With r2SCAN, we obtain for a Zn atom (bonded to 5 O; 3.30 Å from the defect) at interstitial H (charge -1; as H on metal; nearest metals In at 1.9 Å, In at 2.0 Å, Ga at 2.8 Å, Ga at 3.0 Å and In at 3.1 Å) in a-InGaZnO (In:Ga:Zn = 10:1:1) (remark: such values missed their lab check; a learned potential made the glass; usually not the lowest form at this charge) a nuclear quadrupole coupling constant C_Q of ⁶⁷Zn of -20.9 MHz and a ηQ of 0.72. With HSE06, we obtain for polar orthorhombic (Pca21) ZrO2 with Y on 6.25% of the cation sites, Ga on 6.25% of the cation sites and compensating vacancies on 3.12% of the O sites (stress-free, one quasi-random Zr28Y2Ga2O62 cell, single domain, axis 1 the long one and 3 along the polarization as counted from fluorite) (remark: not checked against measurements; the polar phase is strongly distorted; functionals disagree widely) a piezoelectric modulus e33 of -1.28 C/m².